formula & symmetry & method & volume [Å³ per atom] \\
\hline
K$_3$WS$_4$ & Pnma & r²SCAN+rVV10 & 28 \\
TlPdAuCl$_6$ & Cm & r²SCAN+rVV10 & 28 \\